{"formula": "Sr₂RuGa", "sg": "R3m", "case": "neutral point defect Ga_Ru, 28-atom simulation cell, with respect to the elemental phases", "xc": "r2SCAN", "formation energy [eV]": -0.79}
{"formula": "SrMnTeO₆", "sg": "P312", "case": "neutral point defect Krᵢ, 27-atom simulation cell, with respect to the elemental phases", "xc": "r²SCAN+rVV10", "formation energy [eV]": 4.58}
{"formula": "MgTi₃Co₄", "sg": "R-3m", "case": "neutral point defect Va_Ti (8-fold site), 32-atom simulation cell, with respect to the elemental phases", "xc": "PET-OMat-S (machine-learned potential)", "formation energy [eV]": 2.78}
{"formula": "Ti₃Cr₂C₂N₃", "sg": "R-3m", "case": "neutral point defect Va_N (next to 3 Cr and 3 Ti), 40-atom simulation cell, with respect to the elemental phases", "xc": "r2SCAN", "formation energy [eV]": 2.15}
{"formula": "MgPt₂Ni", "sg": "P4/mmm", "case": "neutral point defect Va_Mg, 32-atom simulation cell, with respect to the elemental phases", "xc": "PBEsol", "formation energy [eV]": 3.06}
{"formula": "Mg2Zn4SSe5", "sg": "P3m1", "case": "neutral Zn-on-Mg antisite (site 1 of 2), 48-atom cell, from the pure elements", "xc": "LDA", "remark": "doubtful: it includes the strain energy of another functional's geometry", "formation energy [eV]": 1.23}
{"formula": "SrMgIn2Al", "sg": "I-4m2", "case": "neutral Al vacancy, 25-atom cell, from the pure elements", "xc": "LDA", "remark": "doubtful: it includes the strain energy of another functional's geometry", "formation energy [eV]": 1.41}
{"formula": "ordered In₀.₅Ga₂.₅N₂As", "sg": "Cm", "case": "neutral point defect N_As (next to 3 Ga and 1 In), 36-atom simulation cell, with respect to the elemental phases", "xc": "PET-OMAD-S (machine-learned potential)", "formation energy [eV]": -0.89}
{"formula": "MgZr₃Ni₈", "sg": "Cm", "case": "neutral point defect Va_Ni (site 4 of 4), 36-atom simulation cell, with respect to the elemental phases", "xc": "HSE06", "remark": "doubtful: it includes the strain energy of another functional's geometry", "formation energy [eV]": 2.15}
{"formula": "In₃As₂Sb", "sg": "P-3m1", "case": "neutral point defect In_As, 24-atom simulation cell, with respect to the elemental phases", "xc": "r2SCAN", "remark": "doubtful: it includes the strain energy of another functional's geometry", "formation energy [eV]": 0.81}
{"formula": "Ba₂P₇Br", "sg": "P2₁/m", "case": "neutral point defect Va_P (site 5 of 5), 40-atom simulation cell, with respect to the elemental phases", "xc": "r2SCAN", "formation energy [eV]": 1.67}
{"formula": "Mg₃Hf₃Zr", "sg": "P6₃/m", "case": "neutral point defect Va_Zr, 28-atom simulation cell, with respect to the elemental phases", "xc": "SCAN+rVV10", "remark": "doubtful: it includes the strain energy of another functional's geometry", "formation energy [eV]": 2.88}
{"formula": "La3Ir4P4", "sg": "Immm", "case": "neutral La interstitial, 33-atom cell, from the pure elements", "xc": "r2SCAN", "formation energy [eV]": 4.37}
{"formula": "CdZn6O7", "sg": "Imm2", "case": "neutral O vacancy (site 3 of 4), 28-atom cell, from the pure elements", "xc": "PBEsol", "formation energy [eV]": 3.26}
{"formula": "TaMoS₄", "sg": "R3m", "case": "neutral point defect Va_S (site 2 of 4), 24-atom simulation cell, with respect to the elemental phases", "xc": "HSE06+D3(BJ)", "remark": "doubtful: it includes the strain energy of another functional's geometry", "formation energy [eV]": 3.30}
{"formula": "Ti4Ir7Ge6", "sg": "Im-3m", "case": "neutral Ge-on-Ti antisite, 34-atom cell, from the pure elements", "xc": "PET-OMat-S (machine-learned potential)", "formation energy [eV]": 2.40}
{"formula": "NiAu₄Ag", "sg": "P4/mmm", "case": "neutral point defect Va_Au (next to 4 Ag and 8 Au), 24-atom simulation cell, with respect to the elemental phases", "xc": "PBEsol", "formation energy [eV]": 0.83}
{"formula": "Y10Sn3Te3", "sg": "P-62m", "case": "neutral Sn-on-Te antisite, 32-atom cell, from the pure elements", "xc": "PET-OMat-S (machine-learned potential)", "formation energy [eV]": 0.53}
{"formula": "BaRhAl6", "sg": "P4/mmm", "case": "neutral Rh interstitial, 32-atom cell, from the pure elements", "xc": "r²SCAN+SOC", "formation energy [eV]": -1.76}
{"formula": "NaCd2InS4", "sg": "I-42m", "case": "neutral In-on-Na antisite, 32-atom cell, from the pure elements", "xc": "r²SCAN+D3(BJ)", "formation energy [eV]": 2.76}
{"formula": "SrCO₃", "sg": "Imm2", "case": "neutral point defect Va_O (3-fold site), 30-atom simulation cell, with respect to the elemental phases", "xc": "PBEsol", "formation energy [eV]": 4.75}
{"formula": "NdH₂O₂Cl", "sg": "P2₁/m", "case": "neutral point defect Va_O (site 1 of 2), 24-atom simulation cell, with respect to the elemental phases", "xc": "HSE06", "remark": "doubtful: it includes the strain energy of another functional's geometry", "formation energy [eV]": 4.23}
{"formula": "BaHfAs₂", "sg": "R-3m", "case": "neutral point defect Va_As, 28-atom simulation cell, with respect to the elemental phases", "xc": "WC", "remark": "doubtful: it includes the strain energy of another functional's geometry", "formation energy [eV]": 2.97}
{"formula": "Sc₂Pd₂Sn", "sg": "R-3m", "case": "neutral point defect Sc_Pd, 35-atom simulation cell, with respect to the elemental phases", "xc": "PET-OMAD-S (machine-learned potential)", "formation energy [eV]": 1.42}
{"formula": "RbKLi2Se2", "sg": "P4mm", "case": "neutral K antisite on the Rb site, 48-atom cell, from the pure elements", "xc": "PET-OMAD-S (machine-learned potential)", "formation energy [eV]": -0.07}
{"formula": "Fe₄Pt₅Ni₄", "sg": "P-1", "case": "neutral point defect Fe_Pt (next to 4 Fe and 8 Pt), 26-atom simulation cell, with respect to the elemental phases", "xc": "PBEsol", "formation energy [eV]": 0.13}
{"formula": "MnCo₃Se₄", "sg": "P-43m", "case": "neutral point defect Va_Mn, 32-atom simulation cell, with respect to the elemental phases", "xc": "PET-OMat-S (machine-learned potential)", "formation energy [eV]": 1.50}
{"formula": "InGaSe2", "sg": "P3m1", "case": "neutral Se vacancy (site 2 of 4), 32-atom cell, from the pure elements", "xc": "PET-OMat-S+D3(BJ) (machine-learned potential)", "formation energy [eV]": 2.06}
{"formula": "Ba2SrInO", "sg": "P4/mmm", "case": "neutral In vacancy, 40-atom cell, from the pure elements", "xc": "HSE06", "remark": "doubtful: it includes the strain energy of another functional's geometry", "formation energy [eV]": 1.59}
{"formula": "Y₃NiZn₂Al₃", "sg": "P-62m", "case": "neutral point defect Va_Y, 27-atom simulation cell, with respect to the elemental phases", "xc": "PBEsol", "formation energy [eV]": 3.48}
{"formula": "YNb2Pd9", "sg": "P4/mmm", "case": "neutral Nb-on-Pd antisite (site 3 of 4), 24-atom cell, from the pure elements", "xc": "PBEsol", "formation energy [eV]": 0.03}
{"formula": "Eu₂Sn₂O₇ pyrochlore", "case": "neutral point defect Va_O (next to 4 Eu), 44-atom simulation cell, with respect to the elemental phases", "xc": "PBEsol", "formation energy [eV]": 3.30}